Cu6RhO8 [P-1, #2]
functional: r2SCAN
net magnetic moment: 0.06 μB per atom

Ca3ZnMnO6 [R-3c, #167]
functional: r2SCAN
net magnetic moment: 0.00 μB per atom

chromium borate [R-3c, #167]
functional: HSE06
net magnetic moment: 0.00 μB per atom

Bi3AlO6 [P1, #1]
functional: r²SCANh
net magnetic moment: 0.00 μB per atom

Ti8C7 [P-1, #2]
functional: r2SCAN
net magnetic moment: 0.00 μB per atom

FeAl2SiN4 [Pmn2_1, #31]
functional: r2SCAN
net magnetic moment: 0.00 μB per atom

Zn3In3As4Te2 [P-4m2, #115]
functional: r²SCAN+rVV10
net magnetic moment: 0.00 μB per atom

ThMn7Pt24 [P4/mmm, #123]
functional: r2SCAN
remark: the magnetic order is undecided
net magnetic moment: 0.12 μB per atom

copper aluminum diselenide [Pmc2_1, #26]
functional: r²SCAN+rVV10
net magnetic moment: 0.00 μB per atom

Mg3Ti2N4 [P-3m1, #164]
functional: r2SCAN
net magnetic moment: 0.00 μB per atom

TbIr3B2 [P6/mmm, #191]
functional: r2SCAN
remark: 4f moments left out
net magnetic moment: 0.00 μB per atom

In4GaSbAs4 [I-4, #82]
functional: HSE06
net magnetic moment: 0.00 μB per atom